Computed values

Task: estimate the r2SCAN meta-GGA result for interstitial C in zinc-blende BP (F-43m) (neutral).
Answer: minimum carbon–boron separation r_min 1.44 angstrom, bond-stretching force constant k between C and its nearest B neighbor 32.5 eV/Å², C-P bond length (2 nearest P atoms) 1.71 angstrom and k_stretch(C–P) for the 2 nearest P atoms 21.5 eV/Å²